Calculated properties

Experimentally, K2TcCl6 (Fm-3m) has a Curie-Weiss temperature of -87 K (face-centred cubic, K2PtCl6 type). We ran r2SCAN linear response on K2TcCl6 (space group Fm-3m) and found that its magnon bandwidth from linear-response theory is 9 meV, its Curie-Weiss temperature from linear response is -76 K and its magnon velocity v_m calculated by the linear-response method is 6.5 km s⁻¹.
We ran DFT-r2SCAN on Be2MnO3 (space group Cc) and found that its net spin moment is 0.00 μB per atom.
We ran DFT (LDA) on TaCoGe (space group Pnma) (compare: structure) and found that its V_LDA is 13.31 Å³ per atom and its LDA formation energy is -0.527 eV per atom.
When SnReF8 (space group P4/mmm) is calculated with r2SCAN+rVV10, the calculated min. direct gap is 1.52 eV.
When TlBiO2 (space group P21/m) is calculated with DFT-PBEsol, the density is 9.10 g cm⁻³.
When Th3HgN (space group Pm-3m) is calculated with DFT-r2SCAN, the modulus of rigidity (G) is 46 GPa and the elastic modulus (E) is 119 GPa.
We ran DFT-r2SCAN on orthorhombic YCrO3 and found that its calculated VBM–CBM gap is 2.53 eV.
We ran spin-polarised G0W0@HSE06 on PdF2-type CoF2 and found that its energy of the lowest unoccupied d state relative to the CBM (G0W0 on HSE06) is 0.00 eV.
We ran a learned potential, harmonic, on a structure that the potential relaxed and DFT didn't on ordered Rb0.6Na0.4LuO2 (space group P-1) (element: Na) and found that its wavenumber of the lowest-lying q = 0 optical phonon computed with an ML potential (negative for an unstable mode) is 45 1/cm, its highest Γ-point phonon frequency without LO-TO splitting (machine-learning potential) is 523 1/cm, its MLIP-predicted frequency of the softest cell-doubling mode (negative for an unstable mode) is -19 1/cm, its wavenumber of the largest imaginary mode from a machine-learned force field (written as negative, 0 if absent) is -19 1/cm and its highest phonon frequency from a machine-learned interatomic potential is 548 1/cm.
When ScTaVB6 (space group P6mm) is calculated with DFT-r2SCAN, the net spin moment is 0.00 μB per atom.
We ran DFT-r2SCAN on PmMg16Al12 (space group I-43m) and found that its cell volume per atom is 19.9 Å³ per atom.
We ran DFT-r2SCAN on Ta2GaC MAX phase and found that its ΔH_f is -0.58 eV per atom.
We ran DFT-PBE on Heusler Ni2MnIn and found that its density is 8.57 g cm⁻³, its E_compound − E_competing phases is 97 meV/atom, its cohesive energy (E_coh) is 4.01 eV per atom and its DOS at the Fermi level is 0.68 per eV per atom.
As measured, MnGeO3 (orthopyroxene (enstatite type), Pbca) has an ordered moment of 4.04 μB (for Mn, 4.2 K, second Mn sublattice, neutron diffraction). When MnGeO3 (space group Pmma) is calculated with r2SCAN+U, the max. atomic moment is 4.07 μ_B, the saturation magnetic polarisation J_s is 0.00 T and the lowest energy among non-FM spin configurations, referenced to FM is -132 meV per magnetic atom.
When MgMnRh2 (space group P4/mmm) is calculated with DFT-r2SCAN, the max. atomic moment is 3.84 μ_B, the saturation magnetic polarisation J_s is 0.00 T, the modulus of the electron spin polarization P(E_F) is 0.0 % and the lowest energy among non-FM spin configurations, referenced to FM is -57 meV per magnetic atom.
We ran HSEsol on PbTi2O6 (space group P-31m) and found that its calculated min. direct gap is 3.06 eV, its calculated fundamental gap including spin–orbit effects is 2.65 eV, its density is 6.68 g cm⁻³ and its E_compound − E_competing phases is 24 meV/atom.